Calculations on Y3Sc3Ta2O14 (C2) with MACE-MPA-0 (machine-learned potential) yield a lowest Γ-point phonon frequency excluding acoustic modes (imaginary reported as negative) of -91.15 cm^-1.